First-principles data

An O atom (neighbours Zn at 1.98 Å (which has 4 O), In at 2.10 Å (4 O), Zn at 2.11 Å (4 O), In at 2.17 Å (5 O); 2.49 Å from the defect) at an O vacancy (charge +2; the missing O was bonded to 1 In, 1 Ga and 1 Zn; nearest metals Ga at 2.1 Å, In at 2.5 Å, Zn at 2.5 Å, In at 3.3 Å and Ga at 3.4 Å) in a-InGaZnO4 (low density, 4.75 g/cc) was studied in DFT-r2SCAN (remark: such values missed their lab check; a learned potential made the glass), where its ¹⁷O NMR quadrupolar coupling parameter C_Q equals -2.65 MHz and its quadrupolar asymmetry parameter η_Q equals 0.81.